Computed values

r2SCAN+rVV10 gives V3CoIr2 (C2/m) (remark: doubtful: the cell and its end members may not have kept one structure) an energy of mixing from VIr and VCo in the P4/mmm structure of -4.325 meV/atom.